Simulation summary

## m-HfO₂, interstitial Co (Coᵢ), total spin moment of 2 μB in the +1 charge state and 1 μB in the 0 charge state, with a metastable structure in the +1 charge state
DD-r2SCAN results
remark: such values missed their lab check
vertical electron photoionization energy of the defect in charge state 0: 2.82 eV